Calculated properties

[PET-MAD-S 1.6 (machine-learned potential)] In2AlSb3 (space group P3m1): lowest optical phonon at the zone centre (negative if imaginary) = 24.92 cm⁻¹
[SevenNet-l3i5 (machine-learned potential)] orthorhombic MnFe₂PtB₂ (space group Cmm2, #35): lowest optical phonon at the zone centre (negative if imaginary) = -112.4 cm⁻¹